{"formula": "rhombohedral PbSi4C3Ge2", "sg": "R3m", "xc": "DFT (LDA)", "electronic density of states near the Fermi level (within about 0.2 eV) [states/eV per atom]": 0.159}
{"formula": "Ti2Ni", "sg": "I4/mcm", "xc": "DFT-PBEsol", "electronic density of states near the Fermi level (within about 0.2 eV) [states/eV per atom]": 1.505}
{"formula": "tetragonal LiNiLa2Sb4", "sg": "P-4m2", "case": "+2% biaxial strain parallel to (100)", "xc": "DFT-PBE", "electronic density of states near the Fermi level (within about 0.2 eV) [states/eV per atom]": 0.451, "E_strain [meV per atom]": 6.951, "half-trace of the in-plane stress tensor (compression negative) [GPa]": 2.113}
{"formula": "orthorhombic Al5Ni3CoRu", "sg": "Amm2", "xc": "DFT-PBE", "electronic density of states near the Fermi level (within about 0.2 eV) [states/eV per atom]": 0.467, "near-EF spin polarization [%]": -4.65, "largest on-site spin moment [Bohr magnetons]": 0.634}
{"formula": "monoclinic Ni3CoGe4", "sg": "Pm", "case": "under uniaxial strain of -3% in the [001] direction, other dimensions fixed", "xc": "DFT-PBE", "electronic density of states near the Fermi level (within about 0.2 eV) [states/eV per atom]": 0.327}
{"formula": "monoclinic ordered Hf0.5Ti0.5NbSi2", "sg": "Pm", "xc": "LAK", "electronic density of states near the Fermi level (within about 0.2 eV) [states/eV per atom]": 0.440}
{"formula": "rhombohedral VTiC2", "sg": "R-3m", "case": "biaxially strained by +2% in the (11-20) plane, cell otherwise fixed", "xc": "DFT-r2SCAN", "electronic density of states near the Fermi level (within about 0.2 eV) [states/eV per atom]": 0.438, "average Fermi velocity [10⁵ m/s]": 4.018, "E_strain [meV per atom]": 16.10, "half-trace of the in-plane stress tensor (compression negative) [GPa]": 13.18}
{"formula": "RuPtPdNi", "sg": "Pmmm", "xc": "LAK", "electronic density of states near the Fermi level (within about 0.2 eV) [states/eV per atom]": 1.325, "average Fermi velocity [10⁵ m/s]": 3.356}